Computed values

| Compound | Case | Method | Computed band gap [eV] |
|---|---|---|---|
| NaBiCl4 | sheet | RPBE+D3 | 2.93 |